| crystal | method | result |
|---|---|---|
| Ru(0001) with one top-layer Ru atom replaced by Pd | rev-vdW-DF2 | perpendicular height of palladium measured from the outermost atoms of the clean surface 0.18 angstrom; off-site displacement of Pd 0.18 angstrom; r(Pd–nearest Ru) 2.73 angstrom; Bader charge of the palladium atom -0.29 e; maximum displacement of the host atoms 0.05 angstrom |
| Pd in place of one Al atom in the top plane of the Al/Sc-terminated Al3Sc(111) surface | rev-vdW-DF2 | perpendicular height of palladium measured from the outermost atoms of the clean surface -0.43 angstrom; off-site displacement of Pd 0.43 angstrom; r(Pd–nearest Al) 2.68 angstrom; r(Pd–nearest Sc) 2.75 angstrom; Bader charge of the palladium atom -1.56 e; maximum displacement of the host atoms 0.09 angstrom |
| single Pd dopant replacing a host atom 2.1 Å under the Mo(110) surface | rev-vdW-DF2 | perpendicular height of palladium measured from the outermost atoms of the clean surface -2.18 angstrom; off-site displacement of Pd 0.05 angstrom; r(Pd–nearest Mo) 2.74 angstrom; Bader charge of the palladium atom -0.78 e; maximum displacement of the host atoms 0.13 angstrom |